Within ωB97M-V//r2SCAN+rVV10, the reaction La(acnac)* + 2 Cl* → La vacancy + LaCl2(acnac)(g) (acnac = 4-iminopent-2-en-2-olate) at a top La atom (originally bonded to 8 Cl) on LaCl3(10-10) surface (lateral cell area of 1.96 nm²) (remark: not checked against measurements) is found to have an E_des(etch product) of 5.20 eV. Within RPBE//r2SCAN+rVV10, the reaction Co(NMe2)2* → Co(NMe2)2(g) at the added Co atom (originally bonded to 4 Cl) on CoCl2(10-14) with one added CoCl2 unit (1.49 nm² cell) (remark: not checked against measurements; its electronic state is in doubt) is found to have an E_des(etch product) of 0.96 eV. The reaction In(dmae)* + 2 F* → In vacancy + InF2(dmae)(g) (dmae = 2-dimethylaminoethoxide) at a top In atom (originally bonded to 6 F) on InF3(01-12) surface (lateral cell area of 1.17 nm²) was studied in ωB97M-V//r2SCAN+rVV10 (remark: not checked against measurements), where its E_des(etch product) equals 4.81 eV. The reaction Mg(dmae)2* → Mg vacancy + Mg(dmae)2(g) (dmae = 2-dimethylaminoethoxide) at a top Mg atom (originally bonded to 5 Cl) on MgCl2(10-14) surface (lateral cell area of 1.56 nm²) was studied in RPBE//r2SCAN+rVV10 (remark: not checked against measurements), where its E_des(etch product) equals 2.32 eV. Within RPBE//r2SCAN+rVV10, the reaction Ti(tfac)4* + 4 H* (on O) → Ti vacancy holding 4 H + Ti(tfac)4(g) (tfac = trifluoroacetylacetonate) at a top Ti atom (originally bonded to 5 O) on bare anatase TiO2(101) (1.55 nm² cell) (remark: not checked against measurements; a state may be metastable; crowded by its periodic images) is found to have an E_des(etch product) of -1.09 eV. Within rev-vdW-DF2//r2SCAN+rVV10, the reaction Cu(C2H5)* → Cu vacancy + Cu(C2H5)(g) at a top Cu atom (originally bonded to 3 Cl) on CuCl(110) surface (lateral cell area of 1.60 nm²) (remark: not checked against measurements; the whole slab distorted, so it may not be the real surface) is found to have an E_des(etch product) of 2.11 eV. The reaction Sn(tfac)* + 3 F* → Sn vacancy + SnF3(tfac)(g) (tfac = trifluoroacetylacetonate) at a top Sn atom (originally bonded to 6 F) on SnF4(001) surface (lateral cell area of 1.65 nm²) was studied in rev-vdW-DF2//r2SCAN+rVV10 (remark: not checked against measurements), where its E_des(etch product) equals 3.28 eV. The reaction Zr(OiPr)2* + 2 F* → Zr vacancy + ZrF2(OiPr)2(g) at a top Zr atom (originally bonded to 6 F; already out on the surface, 6.4 Å from its lattice site) on fluorinated (-111) surface of monoclinic ZrO2 with 18.0 F atoms per nm² (1.33 nm² supercell with the surface rebuilt) was studied in rev-vdW-DF2//r2SCAN+rVV10 (remark: not checked against measurements; includes a rearrangement of the surface; the last uptake includes an O atom's return to its site; the surface has many rebuilt forms, and lower ones may exist; the surface is metastable, as it has a lower form), where its E_des(etch product) equals 2.65 eV.